Relaxed structures from a DFT study of these cases:
- a Ge dangling bond (backed by three Ge) with added H near the interface of GeO2 on Ge(110)
- a Ge dangling bond (backed by three Ge) near the interface of GeO2 on Ge(110)

They can include metastable forms and reference structures, such as a clean host or a free molecule. Learned potentials proposed many of the starting structures, and made any amorphous part.

A periodic cell (Ge127H5O71, charge -1), relaxed in r2SCAN:
203
Lattice="11.3532 0 0 0 12.0419 0 -0.2367 0.3268 27.2834" pbc="T T T"
Ge 2.765 2.11 0.692
Ge 8.467 6.127 0.732
Ge 1.331 0.132 0.848
Ge 2.615 6.176 0.764
Ge 2.655 10.075 0.794
Ge 8.396 10.121 0.789
Ge 7.08 0.126 0.907
Ge 8.648 1.958 0.939
Ge 7.242 3.986 0.871
Ge 1.318 4.082 0.883
Ge 1.179 8.14 1.04
Ge 7.055 8.112 1.027
Ge 4.242 2.123 2.701
Ge 4.225 6.111 2.711
Ge 5.579 0.074 2.82
Ge 5.702 4.104 2.808
Ge 9.868 6.112 2.815
Ge 4.159 10.105 2.799
Ge 9.81 10.136 2.828
Ge -0.014 0.042 2.906
Ge 9.999 2.088 2.934
Ge -0.018 4.132 2.932
Ge 5.623 8.12 2.978
Ge 11.229 8.142 3.054
Ge 2.805 2.104 4.747
Ge 7.025 0.093 4.818
Ge 8.46 2.095 4.84
Ge 2.816 6.128 4.776
Ge 2.79 10.085 4.84
Ge 1.413 0.064 4.88
Ge 1.412 4.122 4.896
Ge 7.049 4.106 4.855
Ge 8.464 6.107 4.855
Ge 8.449 10.143 4.864
Ge 1.342 8.102 4.999
Ge 7.047 8.117 4.96
Ge 5.634 0.108 6.824
Ge 4.199 2.1 6.792
Ge 9.894 2.101 6.834
Ge 4.234 6.1 6.802
Ge 4.237 10.131 6.82
Ge 9.929 10.057 6.83
Ge 11.283 12.12 6.844
Ge 5.64 4.094 6.852
Ge 11.291 4.126 6.863
Ge 9.926 6.174 6.853
Ge 5.638 8.113 6.959
Ge 0.087 8.111 7.13
Ge 1.35 0.107 8.841
Ge 2.768 2.104 8.807
Ge 8.492 2.105 8.841
Ge 2.846 6.036 8.817
Ge 8.478 10.122 8.822
Ge 2.825 10.207 8.809
Ge 7.074 12.14 8.811
Ge 1.357 4.109 8.86
Ge 7.066 4.101 8.857
Ge 8.489 6.104 8.87
Ge 7.071 8.105 8.96
Ge 1.704 8.112 9.348
H 2.689 8.13 10.672
Ge 4.22 2.093 10.79
Ge 9.921 2.131 10.842
Ge 4.251 10.126 10.801
Ge 9.861 10.109 10.845
Ge 5.646 12.134 10.791
Ge -0.037 4.145 10.897
Ge 5.642 4.088 10.851
Ge 4.228 6.074 10.857
Ge -0.06 12.118 10.867
Ge 9.822 6.111 10.954
Ge 5.629 8.102 10.968
Ge 11.251 8.111 10.984
Ge 7.162 12.156 12.691
Ge 2.784 2.072 12.78
Ge 8.485 2.139 12.82
Ge 2.904 10.146 12.828
Ge 1.415 12.085 12.831
Ge 1.372 4.086 12.915
Ge 6.95 4.082 12.908
Ge 2.803 6.108 12.876
Ge 1.44 8.144 12.921
Ge 8.471 10.091 12.853
Ge 8.359 6.104 12.981
Ge 6.973 8.148 13.074
Ge 5.861 0.267 14.691
Ge 9.883 1.949 14.808
Ge 4.181 2.031 14.784
Ge 9.879 10.038 14.836
Ge 4.357 10.38 14.826
Ge -0.055 12.001 14.786
Ge 11.2 4.021 14.875
Ge 5.437 4.137 14.895
Ge 9.896 6.091 14.915
Ge -0.032 8.078 14.862
Ge 4.134 6.244 14.958
Ge 5.511 8.264 15.187
O 7.025 0.36 16.087
O 3.058 1.626 16.121
O 6.744 3.957 16.104
H 8.982 10.053 16.075
O 3.152 10.682 16.093
O 2.973 6.226 16.32
O 0.846 4.087 16.36
O 0.768 11.915 16.369
O 9.063 6.33 16.492
O 0.737 8.123 16.478
Ge 8.472 1.229 16.661
Ge 2.459 12.143 16.74
O 6.131 8.19 16.875
H 6.336 11.459 17.221
Ge 2.015 7.299 17.303
O 5.638 10.94 17.679
O 9.227 12.061 17.743
O 11.159 1.916 17.761
Ge 6.917 3.688 17.816
O 8.027 2.365 17.933
Ge 0.257 3.579 17.922
O 2.947 8.548 18.079
Ge 9.146 5.806 18.151
Ge 6.106 9.361 18.206
O 2.728 0.224 18.454
O 10.268 4.527 18.483
O 7.567 5.131 18.547
O 5.438 3.174 18.596
O 1.312 6.328 18.575
Ge 10.423 0.718 18.813
O 7.73 9.292 18.865
O 1.557 3.593 19.075
O 9.485 7.113 19.272
O 0.139 11.513 19.406
O 3.848 5.281 19.461
Ge 2.106 5.155 19.607
O 5.096 9.08 19.608
Ge 3.382 8.879 19.738
Ge 1.826 11.705 19.834
Ge 4.805 3.934 20.033
Ge 8.262 8.114 20.028
O 9.892 1.659 20.174
O 6.915 7.086 20.443
O 2.453 10.189 20.411
O 3.154 7.612 20.907
O 3.67 3.055 21.004
O 6.172 4.341 21.032
O 1.943 0.819 21.133
O 1.53 5.395 21.232
O 7.529 0.695 21.313
O 8.778 8.938 21.492
O 4.679 0.478 21.642
Ge 9.003 1.568 21.648
Ge 6.681 5.88 21.653
Ge 3.339 1.572 21.85
Ge 1.982 6.903 21.975
O 8.671 3.2 22.096
O 0.547 7.879 22.168
O 6.282 10.371 22.205
Ge 6.238 12.123 22.314
O 5.331 6.486 22.595
O 8.084 5.721 22.696
Ge 7.713 9.519 22.773
O 10.025 0.962 22.922
O -0.004 10.512 22.982
O 2.869 1.877 23.504
Ge 8.622 4.242 23.477
O 2.682 6.475 23.517
Ge 0.231 8.894 23.548
O 8.537 10.747 23.674
Ge 10.105 11.486 23.741
O 7.211 8.255 23.846
O 6.395 0.76 23.921
Ge 5.73 7.353 24.046
O 10.199 4.51 24.178
O 4.563 3.885 24.344
O 10.13 8.369 24.407
O 4.433 8.42 24.563
O 7.439 3.738 24.668
O 1.564 8.747 24.7
Ge 3.059 3.08 24.762
O 1.755 4.257 24.813
Ge 2.037 7.062 25.019
H 3.991 12.283 24.976
O 0.197 2.136 25.161
Ge 0.073 3.891 25.259
Ge 5.939 4.45 25.252
O 6.101 6.185 25.278
Ge 5.458 12.197 25.295
O 10.502 11.629 25.422
O 0.439 6.382 25.465
O 5.987 10.529 25.574
Ge 10.435 7.452 25.876
Ge 4.757 9.365 26.015
O 3.233 2.292 26.319
Ge 10.858 1.04 26.358
O 9.062 6.538 26.409
O 3.082 6.759 26.379
O 3.373 10.277 26.559
O 5.937 1.001 26.738
O 9.326 1.834 26.746
H 9.027 10.41 26.823
O 5.722 4.052 26.927
O 11.105 4.239 26.956
O 10.928 8.545 27.147
O 5.41 8.292 27.201

A periodic cell (Ge127H5O71, charge -1), relaxed in r2SCAN:
203
Lattice="11.3532 0 0 0 12.0419 0 -0.2367 0.3268 27.2834" pbc="T T T"
Ge 2.758 2.109 0.683
Ge 8.453 6.125 0.721
Ge 2.604 6.171 0.749
Ge 1.321 0.132 0.834
Ge 2.644 10.076 0.778
Ge 8.384 10.121 0.772
Ge 7.067 0.125 0.889
Ge 8.637 1.955 0.93
Ge 7.235 3.984 0.861
Ge 1.307 4.077 0.874
Ge 1.171 8.139 1.018
Ge 7.043 8.112 1.011
Ge 4.232 2.119 2.692
Ge 4.221 6.103 2.679
Ge 5.566 0.069 2.804
Ge 5.698 4.097 2.798
Ge 9.858 6.104 2.799
Ge 4.149 10.099 2.785
Ge 9.799 10.143 2.81
Ge -0.022 0.043 2.893
Ge 9.979 2.082 2.932
Ge 11.322 4.122 2.919
Ge 5.615 8.114 2.963
Ge 11.208 8.142 3.018
Ge 2.805 2.099 4.744
Ge 2.821 6.099 4.739
Ge 6.994 0.086 4.813
Ge 8.44 2.083 4.841
Ge 8.448 6.098 4.834
Ge 2.799 10.097 4.838
Ge 8.424 10.142 4.836
Ge 1.406 0.065 4.866
Ge 1.397 4.108 4.88
Ge 7.029 4.099 4.856
Ge 1.376 8.097 4.91
Ge 7.035 8.109 4.946
Ge -0.052 0.085 6.844
Ge 5.613 0.091 6.831
Ge 4.197 2.097 6.791
Ge 9.867 2.085 6.839
Ge 4.21 6.107 6.765
Ge 4.221 10.102 6.839
Ge 9.87 10.127 6.822
Ge 5.623 4.1 6.856
Ge 11.287 4.09 6.857
Ge 9.87 6.099 6.857
Ge 5.635 8.099 6.944
Ge 11.277 8.116 6.876
Ge 2.709 6.103 8.69
Ge 2.773 2.089 8.803
Ge 2.773 10.104 8.817
Ge 8.468 10.109 8.845
Ge 1.372 12.115 8.841
Ge 7.058 12.126 8.813
Ge 8.471 2.096 8.853
Ge 1.343 4.093 8.85
Ge 7.043 4.101 8.871
Ge 8.478 6.1 8.902
Ge 1.337 8.107 8.854
Ge 7.051 8.096 8.954
H 3.636 6.117 9.922
Ge 4.209 2.086 10.795
Ge 9.932 2.097 10.835
Ge 4.236 10.106 10.789
Ge 9.905 10.101 10.841
Ge 5.626 12.12 10.79
Ge -0.042 4.117 10.882
Ge 5.624 4.069 10.86
Ge -0.037 8.103 10.885
Ge -0.034 12.111 10.852
Ge 9.856 6.103 10.963
Ge 5.664 8.147 10.992
Ge 4.903 6.08 12.008
Ge 7.191 12.112 12.673
Ge 2.794 2.06 12.801
Ge 8.538 2.076 12.83
Ge 2.905 10.141 12.82
Ge 1.417 12.079 12.836
Ge 1.335 4.048 12.914
Ge 6.993 4.006 12.891
Ge 1.42 8.156 12.869
Ge 8.541 10.088 12.862
Ge 2.689 6.093 12.992
Ge 8.346 6.082 12.966
Ge 7.031 8.173 13.067
Ge 5.88 0.244 14.668
Ge 9.903 1.904 14.841
Ge 4.221 2.033 14.791
Ge -0.063 8.066 14.804
Ge 4.387 10.346 14.8
Ge -0.009 11.992 14.829
Ge 11.181 3.991 14.873
Ge 5.452 4.17 14.862
Ge 9.89 6.068 14.888
Ge 9.904 10.059 14.86
Ge 4.053 6.23 15.056
Ge 5.52 8.214 15.133
O 7.037 0.309 16.077
O 3.116 1.589 16.133
O 6.747 3.984 16.092
H 8.977 10.064 16.077
O 3.196 10.646 16.083
O 0.871 4.094 16.333
O 0.823 8.066 16.348
O 0.826 11.894 16.401
O 9.086 6.35 16.476
O 3.206 6.325 16.642
Ge 8.459 1.207 16.673
O 6.134 8.21 16.83
Ge 2.522 12.104 16.757
H 6.313 11.456 17.228
Ge 2.012 7.352 17.372
O 5.626 10.956 17.723
O 11.192 1.92 17.757
Ge 6.904 3.698 17.8
O 9.246 12.063 17.761
O 7.976 2.342 17.931
Ge 0.285 3.587 17.899
Ge 9.156 5.804 18.129
O 2.654 8.742 18.205
Ge 6.084 9.352 18.178
O 10.274 4.516 18.444
O 7.583 5.128 18.536
O 2.784 12.228 18.472
O 5.409 3.221 18.578
O 1.267 6.357 18.608
Ge 10.455 0.725 18.811
O 7.706 9.284 18.847
O 1.583 3.615 19.054
O 9.485 7.112 19.255
O 0.172 11.525 19.418
O 3.841 5.334 19.505
O 5.052 8.99 19.543
Ge 2.098 5.181 19.608
Ge 3.341 8.936 19.791
Ge 1.855 11.733 19.859
Ge 4.802 3.973 20.029
Ge 8.259 8.113 20.004
O 9.909 1.672 20.166
O 6.916 7.095 20.446
O 2.542 10.29 20.549
O 3.134 7.652 20.947
O 3.681 3.106 21.027
O 6.191 4.346 21.013
O 1.934 0.903 21.111
O 1.514 5.398 21.236
O 7.531 0.711 21.296
O 8.774 8.952 21.463
O 4.677 0.516 21.629
Ge 9.008 1.579 21.631
Ge 6.686 5.882 21.647
Ge 3.34 1.614 21.845
Ge 1.961 6.904 21.979
O 8.675 3.209 22.088
O 0.519 7.87 22.177
O 6.271 10.389 22.169
Ge 6.233 12.142 22.29
O 5.325 6.47 22.59
O 8.084 5.73 22.699
Ge 7.699 9.53 22.735
O 10.017 0.969 22.915
O -0.013 10.517 22.98
O 2.872 1.889 23.507
Ge 8.62 4.247 23.471
O 2.666 6.471 23.519
Ge 0.215 8.899 23.547
O 8.522 10.748 23.652
Ge 10.088 11.489 23.726
O 7.194 8.269 23.81
O 6.396 0.762 23.906
Ge 5.721 7.358 24.026
O 10.195 4.513 24.176
O 4.557 3.904 24.343
O 10.113 8.375 24.406
O 4.422 8.421 24.55
O 7.435 3.746 24.663
O 1.547 8.748 24.703
Ge 3.059 3.091 24.763
O 1.749 4.261 24.828
Ge 2.022 7.063 25.015
H 3.987 12.283 24.955
O 0.191 2.134 25.153
Ge 5.939 4.466 25.242
Ge 0.065 3.889 25.255
O 6.102 6.202 25.27
Ge 5.455 12.198 25.273
O 10.478 11.629 25.412
O 0.427 6.384 25.472
O 5.982 10.531 25.565
Ge 10.42 7.452 25.868
Ge 4.748 9.368 25.999
Ge 10.846 1.036 26.344
O 3.235 2.296 26.317
O 9.051 6.533 26.402
O 3.074 6.76 26.371
O 3.366 10.283 26.547
O 5.93 1.002 26.721
O 9.318 1.833 26.741
H 9.019 10.41 26.808
O 5.716 4.063 26.916
O 11.091 4.232 26.953
O 10.908 8.544 27.142
O 5.394 8.299 27.193

A periodic cell (Ge127H5O71, net moment 1 μB), relaxed in r2SCAN:
203
Lattice="11.3532 0 0 0 12.0419 0 -0.2367 0.3268 27.2834" pbc="T T T"
Ge 2.747 2.115 0.679
Ge 8.444 6.128 0.709
Ge 2.601 6.171 0.729
Ge 1.317 0.135 0.839
Ge 2.629 10.074 0.775
Ge 8.376 10.128 0.762
Ge 7.058 0.129 0.887
Ge 8.632 1.955 0.924
Ge 7.233 3.984 0.854
Ge 1.297 4.082 0.864
Ge 1.16 8.136 1.005
Ge 7.039 8.118 1.009
Ge 4.219 6.104 2.646
Ge 4.223 2.123 2.685
Ge 5.545 0.068 2.791
Ge 5.692 4.098 2.79
Ge 9.849 6.107 2.792
Ge 4.137 10.095 2.78
Ge 9.789 10.145 2.804
Ge 11.323 0.045 2.895
Ge 9.971 2.084 2.928
Ge 11.314 4.123 2.912
Ge 5.608 8.114 2.962
Ge 11.2 8.145 3.008
Ge 2.797 2.1 4.738
Ge 2.816 6.102 4.7
Ge 6.967 0.086 4.795
Ge 8.42 2.072 4.827
Ge 8.437 6.099 4.827
Ge 2.792 10.1 4.837
Ge 8.402 10.151 4.823
Ge 1.396 0.066 4.87
Ge 1.394 4.111 4.87
Ge 7.021 4.097 4.853
Ge 1.371 8.099 4.9
Ge 7.025 8.11 4.95
Ge 4.214 6.111 6.717
Ge 5.614 0.092 6.832
Ge 4.189 2.092 6.789
Ge 9.847 2.069 6.819
Ge 11.259 4.071 6.826
Ge 9.869 6.098 6.842
Ge 11.249 8.131 6.848
Ge 4.215 10.109 6.841
Ge 9.842 10.136 6.809
Ge -0.056 0.081 6.855
Ge 5.614 4.095 6.857
Ge 5.627 8.108 6.96
Ge 2.552 6.105 8.476
Ge 2.776 2.096 8.807
Ge 1.299 4.068 8.824
Ge 1.296 8.14 8.826
Ge 2.786 10.101 8.834
Ge 7.064 12.128 8.816
Ge 8.481 2.096 8.853
Ge 7.056 4.105 8.863
Ge 8.492 6.1 8.896
Ge 8.471 10.109 8.857
Ge 1.368 12.118 8.864
Ge 7.059 8.088 8.973
H 3.499 6.141 9.885
Ge 4.212 2.089 10.81
Ge 4.245 10.088 10.818
Ge 5.634 12.117 10.791
Ge 9.93 2.119 10.85
Ge 5.692 4.046 10.897
Ge -0.025 4.136 10.898
Ge -0.011 8.095 10.901
Ge 9.915 10.092 10.853
Ge -0.039 12.118 10.879
Ge 9.862 6.114 10.96
Ge 5.725 8.144 11.063
Ge 4.453 6.087 11.271
Ge 7.183 12.127 12.69
Ge 2.804 2.055 12.816
Ge 8.519 2.107 12.84
Ge 1.38 4.061 12.923
Ge 7.003 4.061 12.936
Ge 1.481 8.133 12.876
Ge 2.93 10.139 12.851
Ge 8.553 10.1 12.883
Ge 1.428 12.073 12.853
Ge 8.39 6.107 12.988
Ge 2.806 6.084 13.052
Ge 7.056 8.181 13.144
Ge 5.895 0.249 14.701
Ge 9.901 1.924 14.839
Ge 4.222 2.022 14.809
Ge -0.007 8.056 14.813
Ge 4.394 10.359 14.848
Ge -0.007 12.003 14.837
Ge 11.208 4 14.882
Ge 5.48 4.129 14.914
Ge 9.921 6.077 14.918
Ge 9.943 10.041 14.873
Ge 4.164 6.222 15.086
Ge 5.547 8.245 15.221
O 7.057 0.336 16.093
O 6.795 3.931 16.107
H 9.032 10.014 16.101
O 3.152 10.673 16.068
O 3.127 1.611 16.16
O 0.877 4.081 16.348
O 0.88 8.092 16.357
O 0.815 11.943 16.414
O 9.095 6.372 16.484
O 3.155 6.222 16.554
Ge 8.483 1.224 16.693
Ge 2.512 12.131 16.777
O 6.142 8.172 16.912
H 6.339 11.443 17.235
Ge 2.059 7.317 17.355
O 5.62 10.916 17.646
O 11.158 1.932 17.764
Ge 6.935 3.692 17.831
O 9.255 12.058 17.759
Ge 0.275 3.589 17.917
O 8.017 2.346 17.967
Ge 9.161 5.83 18.144
O 2.849 8.652 18.142
Ge 6.103 9.358 18.23
O 10.277 4.54 18.447
O 7.585 5.149 18.532
O 2.791 12.225 18.486
O 5.431 3.213 18.583
O 1.295 6.352 18.594
Ge 10.449 0.724 18.828
O 7.73 9.32 18.882
O 1.574 3.607 19.066
O 9.497 7.14 19.26
O 0.173 11.52 19.404
O 3.845 5.313 19.483
Ge 2.104 5.171 19.614
O 5.087 9.074 19.622
Ge 3.372 8.914 19.787
Ge 1.85 11.718 19.866
Ge 4.808 3.962 20.033
Ge 8.276 8.132 20.033
O 9.914 1.661 20.188
O 6.93 7.101 20.436
O 2.487 10.232 20.505
O 3.142 7.618 20.919
O 3.681 3.085 21.014
O 6.19 4.359 21.012
O 1.939 0.872 21.128
O 1.51 5.397 21.233
O 7.53 0.704 21.305
O 8.785 8.952 21.5
O 4.677 0.498 21.633
Ge 9.001 1.579 21.649
Ge 6.686 5.896 21.647
Ge 3.344 1.6 21.852
Ge 1.962 6.906 21.972
O 8.662 3.212 22.086
O 0.528 7.884 22.158
O 6.279 10.383 22.194
Ge 6.234 12.136 22.302
O 5.329 6.494 22.585
O 8.084 5.737 22.696
Ge 7.706 9.532 22.771
O 10.007 0.98 22.94
O -0.021 10.523 22.971
O 2.868 1.889 23.507
Ge 8.615 4.252 23.469
O 2.667 6.475 23.51
Ge 0.212 8.904 23.533
O 8.524 10.756 23.684
Ge 10.091 11.494 23.739
O 7.199 8.268 23.842
O 6.389 0.768 23.913
Ge 5.719 7.364 24.035
O 10.193 4.514 24.167
O 4.553 3.901 24.339
O 10.11 8.373 24.39
O 4.42 8.43 24.551
O 7.433 3.754 24.665
O 1.541 8.752 24.692
Ge 3.054 3.093 24.762
O 1.746 4.265 24.825
Ge 2.016 7.067 25.003
H 3.979 12.284 24.96
O 0.194 2.138 25.16
Ge 0.061 3.893 25.25
Ge 5.932 4.465 25.241
O 6.086 6.202 25.276
Ge 5.447 12.204 25.279
O 10.501 11.625 25.421
O 0.423 6.385 25.464
O 5.976 10.538 25.579
Ge 10.413 7.453 25.854
Ge 4.74 9.374 26.002
Ge 10.848 1.04 26.348
O 3.23 2.301 26.319
O 9.043 6.535 26.393
O 3.07 6.765 26.356
O 3.356 10.287 26.549
O 5.92 1.011 26.725
O 9.313 1.825 26.74
H 9.017 10.417 26.803
O 5.711 4.061 26.916
O 11.08 4.238 26.947
O 10.896 8.542 27.134
O 5.379 8.307 27.205

A periodic cell (Ge127H5O71, charge +1), relaxed in r2SCAN:
203
Lattice="11.3532 0 0 0 12.0419 0 -0.2367 0.3268 27.2834" pbc="T T T"
Ge 2.774 2.119 0.684
Ge 8.463 6.135 0.717
Ge 1.339 0.144 0.84
Ge 2.616 6.179 0.758
Ge 2.653 10.088 0.786
Ge 8.399 10.13 0.773
Ge 7.085 0.134 0.898
Ge 8.651 1.966 0.937
Ge 7.249 3.992 0.861
Ge 1.323 4.085 0.877
Ge 1.186 8.148 1.026
Ge 7.059 8.123 1.018
Ge 4.251 2.13 2.692
Ge 4.239 6.114 2.702
Ge 5.581 0.082 2.812
Ge 5.716 4.107 2.804
Ge 9.872 6.114 2.803
Ge 4.168 10.108 2.793
Ge 9.817 10.15 2.814
Ge -0.004 0.051 2.897
Ge 10.005 2.089 2.934
Ge -0.015 4.134 2.925
Ge 5.632 8.125 2.976
Ge 11.226 8.147 3.033
Ge 2.825 2.104 4.745
Ge 7.007 0.103 4.82
Ge 8.476 2.087 4.845
Ge 7.07 4.096 4.846
Ge 2.835 6.102 4.776
Ge 8.467 6.11 4.841
Ge 2.816 10.117 4.845
Ge 8.427 10.159 4.831
Ge 1.418 0.077 4.875
Ge 1.419 4.111 4.885
Ge 1.406 8.114 4.924
Ge 7.049 8.121 4.959
Ge 5.635 0.096 6.845
Ge 4.207 2.093 6.797
Ge 4.304 6.086 6.769
Ge 11.247 8.144 6.844
Ge 4.231 10.113 6.847
Ge 9.855 10.166 6.825
Ge -0.034 0.105 6.858
Ge 9.894 2.105 6.853
Ge -0.032 4.116 6.863
Ge 5.683 4.063 6.851
Ge 9.88 6.105 6.873
Ge 5.661 8.121 6.973
Ge 2.795 2.086 8.824
H 2.12 7.139 8.81
Ge 7.072 12.14 8.832
Ge 1.348 0.114 8.886
Ge 8.503 2.098 8.868
Ge 1.336 4.054 8.898
Ge 7.079 4.094 8.876
Ge 3.054 5.778 8.852
Ge 8.491 6.107 8.913
Ge 1.12 8.451 8.922
Ge 8.48 10.127 8.87
Ge 2.822 10.2 8.859
Ge 7.078 8.106 8.977
Ge 4.216 2.084 10.825
Ge 5.64 12.124 10.808
Ge 9.912 2.13 10.877
Ge -0.034 4.136 10.941
Ge 5.665 4.065 10.875
Ge 4.244 10.105 10.852
Ge 9.866 10.135 10.896
Ge -0.048 12.135 10.916
Ge 4.276 6.077 10.95
Ge 9.847 6.112 10.979
Ge -0.078 8.134 11.017
Ge 5.662 8.113 11
Ge 7.146 12.143 12.726
Ge 2.793 2.066 12.821
Ge 8.477 2.127 12.851
Ge 6.962 4.086 12.94
Ge 2.797 6.089 12.916
Ge 1.481 8.152 12.93
Ge 8.469 10.091 12.9
Ge 2.936 10.151 12.891
Ge 1.424 12.078 12.878
Ge 1.37 4.07 12.95
Ge 8.379 6.109 13.008
Ge 6.981 8.143 13.12
Ge 5.866 0.271 14.741
Ge 9.87 1.946 14.846
Ge 4.184 2.03 14.828
Ge -0.056 12.009 14.828
Ge 11.199 4.008 14.908
Ge 5.448 4.131 14.929
Ge 9.912 6.086 14.944
Ge -0.026 8.075 14.862
Ge 9.893 10.039 14.873
Ge 4.39 10.37 14.909
Ge 4.139 6.228 14.99
Ge 5.514 8.233 15.239
O 7.03 0.383 16.12
O 3.048 1.625 16.143
O 6.767 3.962 16.115
H 9.003 10.024 16.117
O 3.097 10.687 16.07
O 2.965 6.204 16.325
O 0.853 4.071 16.375
O 0.806 8.151 16.433
O 0.755 11.93 16.408
O 9.084 6.378 16.503
Ge 8.473 1.246 16.713
Ge 2.45 12.144 16.775
O 6.121 8.084 16.918
H 6.346 11.396 17.226
Ge 2.032 7.298 17.317
O 5.613 10.815 17.52
O 11.14 1.924 17.771
Ge 6.923 3.715 17.84
O 9.225 12.069 17.776
Ge 0.25 3.582 17.944
O 8.03 2.39 17.97
O 2.981 8.535 18.085
Ge 9.15 5.837 18.166
Ge 6.104 9.3 18.216
O 10.253 4.537 18.465
O 7.564 5.173 18.541
O 2.752 12.246 18.478
O 5.43 3.205 18.589
O 1.297 6.332 18.569
Ge 10.43 0.724 18.845
O 7.731 9.294 18.858
O 1.545 3.601 19.095
O 9.501 7.139 19.283
O 0.152 11.517 19.413
O 3.833 5.295 19.454
Ge 2.094 5.167 19.619
O 5.098 9.105 19.63
Ge 3.386 8.879 19.755
Ge 1.834 11.704 19.862
Ge 4.798 3.956 20.036
Ge 8.277 8.137 20.045
O 9.911 1.673 20.201
O 2.446 10.179 20.427
O 6.928 7.111 20.453
O 3.159 7.602 20.909
O 3.666 3.075 21.007
O 6.176 4.364 21.017
O 1.952 0.827 21.149
O 1.514 5.41 21.24
O 7.544 0.701 21.323
O 8.786 8.974 21.498
O 4.692 0.504 21.643
Ge 9.01 1.583 21.669
Ge 6.686 5.896 21.656
Ge 3.347 1.591 21.857
Ge 1.982 6.912 21.984
O 8.666 3.214 22.11
O 0.559 7.9 22.178
O 6.283 10.389 22.223
Ge 6.245 12.141 22.321
O 5.336 6.497 22.603
O 8.084 5.738 22.704
Ge 7.717 9.54 22.785
O 10.027 0.982 22.951
O 0.009 10.531 22.998
O 2.876 1.893 23.512
Ge 8.627 4.261 23.486
O 2.687 6.48 23.525
Ge 0.243 8.912 23.558
O 8.544 10.756 23.699
Ge 10.109 11.497 23.751
O 6.403 0.775 23.932
O 7.219 8.272 23.855
Ge 5.739 7.368 24.048
O 10.206 4.532 24.186
O 4.571 3.903 24.349
O 10.14 8.38 24.414
O 4.437 8.431 24.572
O 7.453 3.765 24.692
O 1.566 8.752 24.725
Ge 3.069 3.097 24.764
O 1.766 4.274 24.841
Ge 2.044 7.066 25.025
H 3.995 12.285 24.979
O 0.209 2.152 25.169
Ge 0.078 3.909 25.262
Ge 5.946 4.472 25.254
O 6.1 6.208 25.295
Ge 5.463 12.208 25.296
O 10.51 11.635 25.437
O 0.451 6.388 25.494
O 5.998 10.544 25.604
Ge 10.441 7.459 25.875
Ge 4.76 9.379 26.017
O 3.249 2.305 26.325
Ge 10.865 1.052 26.352
O 9.07 6.541 26.412
O 3.092 6.765 26.388
O 3.376 10.294 26.565
O 5.931 1.013 26.749
O 9.334 1.84 26.758
H 9.045 10.419 26.818
O 5.723 4.068 26.932
O 11.104 4.241 26.967
O 5.387 8.318 27.234
O 10.914 8.542 27.169
